DFT results

formula  system  method  remark  Al Bader charge (ground state) [e]  Bader charge on core-ionised Al, counting the hole's positive charge [e]  adsorbate Bader electron gain in the core-hole state (overstates charge transfer)
amorphous HfO2 with 6.7 OH per nm²  Al atom (bonded to 3 N, and to O of the surface) of intact adsorbed Al(NMe2)3, coverage 0.84 per nm²  r2SCAN on r2SCAN+rVV10 geometries  one small patch, and a learned potential made the glass; at best metastable, as a reacted form is lower  2.43  2.78  0.19
amorphous Al2O3 surface at a coverage of 7.2 F atoms per nm²  Al atom (bonded to O and 2 C, and to F of the surface) of intact adsorbed AlMe2(OiPr), coverage 0.90 × 10¹⁴ cm⁻²  r2SCAN on r2SCAN+rVV10 geometries  one small patch, and a learned potential made the glass; the surface is metastable, as it has a lower form; a bond of the surface opens  2.36  2.56  0.11